compound	system	theory	work function (on the atom's side) [eV]
single V atom on free-standing graphene with a six-atom vacancy (one ring removed) whose 6 edge atoms are substituted by O	adsorption minimum, periodically repeated 66-atom sheet	r2SCAN+rVV10	3.24